## Ge dangling bond (backed by two O and one Ge) with B in place of the Ge near the interface of GeO2 on Ge(001) (model 2), 1.2 Å into the amorphous GeO2 from interface 1
HISS results
remark: one site in one model; one charge is only metastable; a nearby site is lower; a lower state of another sort isn't counted; the same calculation in HSE06 missed its lab check
trap energy ET − EV for the +2/+1 transition, referenced to the Ge valence band: -0.24 eV
trap energy ET − EV for the +2/0 transition, referenced to the Ge valence band: -0.67 eV
trap energy ET − EV for the +1/0 transition, referenced to the Ge valence band: -1.11 eV